Calculated properties

We ran optB88-vdW on Rb2CaMgSb2 [P-4m2] and found that its incompressibility is 22 GPa.
We ran HSE06+D3(BJ) on C6H8Br4Hg2N2 [P-1] (on the lattice of C6H8Cl4Hg2N2) and found that its incompressibility is 20 GPa.
We ran HSE06 on SrBa2YTe4 [P2/m] (on the lattice of SrCa2YTe4) and found that its incompressibility is 70 GPa.
When Cs2N2F [C2/m] is calculated with PET-MAD-S 1.6 (machine-learned potential), the incompressibility is 18 GPa.
When CoNi3Au3In3 [P3m1] is calculated with SevenNet-l3i5 (machine-learned potential), the incompressibility is 106 GPa.
We ran PBEsol on Ga5AlN6 [Pmm2] and found that its incompressibility is 190 GPa.
We ran HSE06 on CsIF [I4/mmm] and found that its incompressibility is 18 GPa.
When MnFe4Co2Pt [I4/mmm] is calculated with MACE-MPA-0 (machine-learned potential), the incompressibility is 185 GPa.
When CoCu4Sn7 [Cmm2] is calculated with MACE-MPA-0 (machine-learned potential), the incompressibility is 61 GPa.
We ran PBEsol on Nb7Sn [I4/mmm] and found that its incompressibility is 174 GPa.
When Ca6SO2I6 [P-31m] is calculated with rVV10, the incompressibility is 28 GPa.
We ran HISS on Ba5Mg [P-62m] and found that its incompressibility is 9 GPa.
When Pd2Ge3 [P63/mmc] is calculated with PET-OMAD-S (machine-learned potential), the incompressibility is 117 GPa.
We ran PBEsol on MgHfZn [P4/nmm] and found that its incompressibility is 71 GPa.
When BaZr4O9 [Pmmn] is calculated with rigid-ion Morse (force field), the incompressibility is 128 GPa.
We ran MACE-MPA-0 (machine-learned potential) on ordered In0.625Ga0.25Sc0.125N [P3m1] and found that its incompressibility is 120 GPa.
When FeCo4Ga3 [Pmmm] is calculated with MACE-MPA-0 (machine-learned potential), the incompressibility is 182 GPa.
We ran Stillinger-Weber (force field) on HgZn2S2Te [P3m1] and found that its incompressibility is 91 GPa.
When Cu4In3Sn2Sb [P3m1] is calculated with SevenNet-l3i5 (machine-learned potential), the incompressibility is 63 GPa.
When In7PAs4Sb2 [R3m] is calculated with PET-MAD-S 1.6 (machine-learned potential), the incompressibility is 52 GPa.
When Ni3Pd [I4/mmm] is calculated with PBEsol, the incompressibility is 219 GPa.
When Zr2Co2Au [Immm] is calculated with PET-OMat-S (machine-learned potential), the incompressibility is 148 GPa.
When Lu2ZnGe2 [Immm] (on the lattice of Lu2ZnSi2) is calculated with MACE-MPA-0 (machine-learned potential), the incompressibility is 117 GPa.
We ran MACE-MPA-0 (machine-learned potential) on MoCuCo [P2_1/m] and found that its incompressibility is 202 GPa.